Simulation summary

the gas-phase formation of AlClF2 and SiCl3F from AlF3 and SiCl4 via ligand exchange was studied in PW6B95-D3(BJ)//ωB97X-D3(BJ) (remark: not checked against measurements), where its singlet TS enthalpy relative to isolated reactants (T = 298 K) equals -0.2 kJ/mol.
An O atom (of a hydroxyl; neighbours Ga at 2.02 Å (which has 5 O), In at 2.28 Å (6 O), In at 2.33 Å (5 O); H at 0.983 Å; 0.98 Å from the defect) at interstitial H (charge +1; as a hydroxyl; nearest metals In at 2.5 Å, In at 2.7 Å, In at 2.7 Å, Ga at 2.7 Å and Ga at 2.8 Å) in a-InGaZnO4 (broadened by 1 eV, energy scale aligned to the experimental peak of ZnO) was studied in r2SCAN with half a core hole (remark: not checked against measurements; a learned potential made the glass), where its maximum cross-section σ_max of the 1st of 3 O K-edge absorption peaks equals 1.07 Mb, its σ_abs at O K-edge peak 2 of 3 equals 1.07 Mb and its maximum cross-section of the 3rd of 3 peaks in the O K-edge absorption spectrum equals 0.74 Mb.
Within r2SCAN+rVV10, an anatase cell of 8 TiO2 units with 5 of its titanium atoms replaced by tin (single quasirandom supercell with P2 symmetry at zero stress) (remark: not checked against measurements) is found to have a calculated bandgap energy of 3.38 eV.
The band of the bend of OH bonded to two Hf (the highest in wavenumber of 3 such; one mode per cell) at the reacting site after the step OH* + EtSH → SEt* + H2O on hydroxylated (-111)-oriented monoclinic HfO2 surface with 2.3 × 10¹⁴ terminal and 2.3 × 10¹⁴ bridging OH per cm² (1.3 nm² per periodic cell) was studied in rev-vdW-DF2 (remark: not checked against measurements; the product may have lower forms), where its IR intensity per cell with the field normal to the surface equals 1.0 km/mol.
Within r2SCAN+rVV10, the reaction Si-O + HF → Si-F + H-O of one molecule with one Si-O bond in glassy SiO_x at x = 1.5 (Si44O66 structural model) (at one 1.65 Å bond picked for a low product, with the attacked Si bonded to 2 O and 2 Si, and the leaving O to 2 Si at an angle of 153° to the bond, before the molecule comes) (remark: the glass is a bond-switching model) is found to have a partial charge of the attacked silicon from Bader analysis of 1.64 e and a q_Bader(leaving O) of -1.64 e.
SiH3/NiSi(111) (Ni/Si termination, acac precoverage 1.9 × 10¹⁴ cm⁻²) (1.54 nm² cell, acac: acetylacetonate) was studied in rev-vdW-DF2, where its shortest Si(adsorbate)–Si(surface) bond length equals 2.37 Å and its Si–H bond distance in the adsorbate equals 1.50 Å.
a shorted capacitor of polar (Pca21) Hf0.5Zr0.5O2 (001) between W(110) electrodes (8 cation planes thick, ordered alloy, bcc W strained to fit the film, abrupt single-domain model, polarization counted from cubic fluorite, with 1/6 O removed for each outermost cation at its top interface, polarized away from the top interface) was studied in TASK on r2SCAN+rVV10 geometries (remark: the same calculation in HSE06 missed its lab check), where its electron barrier height for polarization directed away from the interface equals 1.89 eV, its electron Schottky barrier height with polarization pointing toward the interface equals 2.27 eV, its hole Schottky barrier height with polarization pointing away from the interface equals 3.47 eV and its φ_Bp at the interface where P points from the film into the electrode equals 3.08 eV.
V_O with added N near the a-Al2O3/a-InGa3Zn2O8 interface (1.2 Å into the a-Al2O3 from interface 1) was studied in DFT (r2SCAN) (remark: one site in one model; a nearby site is lower; a lower state of another sort isn't counted; includes a wider rearrangement of the stack; a lower structure may be missing; not checked against measurements), where its nitrogen binding energy (positive when bound, relative to the free atom) for E_F at the top of the valence band of amorphous InGa3Zn2O8 equals 1.81 eV, its binding energy of N relative to a free N atom (positive if bound), Fermi level at midgap of amorphous InGa3Zn2O8 equals 2.66 eV and its binding energy with respect to atomic N (positive = exothermic binding) at E_F = E_C of amorphous InGa3Zn2O8 equals 4.91 eV.
Within r2SCAN+rVV10, the reaction Cl* + H* → HCl(g) (recombinative desorption) at neighbouring atoms of two dimers in one row (Si-Cl and Si-H) on otherwise clean Si(001)-(2×1) with one As substituent in the nearest equivalent top site unbonded to the site (in-plane supercell area 2.36 nm²) (remark: this method missed its lab check on barriers; a lower path may exist; no saddle was found) is found to have an activation barrier of 2.86 eV.
A C atom (in C8H19N2OW; bonded to N and 3 C; one of 2 alike) of the adsorbed product of the step O-W(NtBu)2(NMe2)* + H2O → O-W(NtBu)2(OH)* + HNMe2 (earlier: W(NtBu)2(NMe2)2 binds at O-H and loses NMe2 as HNMe2) on silanol-terminated SiO2 (α-cristobalite, (101) face) with 4.9 single ≡Si–OH sites per nm² (adsorbed at an areal density of 0.61/nm²) was studied in r2SCAN on r2SCAN+rVV10 geometries (remark: the product may have lower forms), where its ground-state QTAIM charge of C equals 0.45 e, its q_Bader(C) with the core hole (hole charge included) equals -0.67 e and its change in adsorbate Bader electron population from the ground state to the core-hole state (overestimates electron transfer) equals 0.10.
the gas-phase ligand exchange via proton transfer TiCl4 + CH3CH(CH3)OH → Ti(CH3CH(CH3)O)Cl3 + HCl was studied in r2SCAN-D4//ωB97X-D3(BJ) (remark: the same calculation in ωB97M-V missed its lab check on activation energies), where its singlet TS enthalpy relative to isolated reactants (T = 298 K) equals -0.6 kJ/mol.
Nitrogen at a substitutional site complexed with the oxygen interstitial (N_Si–O_i) in Si (charge -1, C1 symmetry, local vibrational mode: the 2nd highest of 4) was studied in HSE06 at r2SCAN's lattice, where its harmonic frequency calculated in the 64-atom host supercell with one k-point equals 775 cm⁻¹.
O trapped at a vacancy in Ru in P63/mmc (O next to 3 Ru, including the vacancy's formation, O taken from O2 gas) was studied in PBEsol on rescaled r2SCAN geometries (remark: not checked against measurements), where its heat of solution without zero-point correction equals 1.54 eV and its ΔE_sol (with r2SCAN ZPE correction) equals 1.57 eV.
Within HSE06 on r2SCAN geometries, an In atom (neighbours O at 2.12, 2.13, 2.18, 2.22 and 2.28 Å; H at 1.95 Å; nearest metal Ga at 2.95 Å; 1.95 Å from the defect) at an O vacancy holding two H (charge 0; as two H on metals; the missing O was bonded to 4 In; nearest metals In at 2.1 Å, In at 2.2 Å, In at 2.6 Å, In at 2.6 Å and In at 3.5 Å) in a-InGaO (In:Ga = 2:1) (remark: such values missed their lab check, which had only other elements; a learned potential made the glass) is found to have a ¹¹⁵In quadrupole coupling C_Q (eQV_zz/h) of 230 MHz and an EFG asymmetry parameter η of 0.73.
Within RPBE//rev-vdW-DF2, the reaction WCp2* + O* → W(cyclo[CCHCHCHCH])(Cp)* + OH* on W(110) is found to have an E_act vs. separately adsorbed reactants of 1.75 eV.
Within RPBE, Si segregant at the coincidence interface between Ir(111) and β-Si3N4(0001) (one solute per 1.60 nm² of interface, lattice-matched at 25:3 surface cells with a 30° twist, mismatch strain of 3.2% and 3.2% taken up by Si3N4) (remark: the same calculation in r2SCAN missed its lab check; an idealized interface, with no sites tried inside the Si3N4) is found to have a ΔW_sep per solute atom (Rice-Wang), solute on the Ir fracture surface, negative for embrittlement of 0.25 eV.